DFT results

Calculations on the initial uptake of Mo(CO)6 with no inhibitor on clean (111) surface of copper in comparison with amorphous SiO₂ bearing 4.1 OH per square nanometer (precursor gas at 10 Pa) with transition-state theory on r2SCAN+rVV10 (no better than guessing on published processes) (remark: this method missed its lab check on sticking probabilities; first steps on ideal surfaces, not a film's selectivity; one patch of a glass that a learned potential made; the limits are for a further step that takes 1 s or no time; the slab has a lower form; this approach missed its lab check on selectivity; uptake on Cu(111) may be too high) yield a lower bound on the uptake rate on Cu(111) relative to that on SiO₂ at 350 °C, as log10 of 4.7 and an upper limit of log10(R_Cu(111)/R_SiO₂) for uptake at 350 °C of 8.1.